DFT results

- Ti4NiPt3Ge4 (space group P-43m): HSE (remark: doubtful: it includes the strain energy of another functional's geometry) TiPtGe–TiNiGe mixing energy (F-43m endmembers as reference) 16.75 meV per atom